Simulation summary

[r²SCAN] GeMoCSn (space group P-4m2) (remark: without LO-TO splitting): highest-frequency Γ mode without LO–TO splitting = 589 1/cm
[MS1] BaPdTe (space group F-43m): calculated band gap Eg = 0.70 eV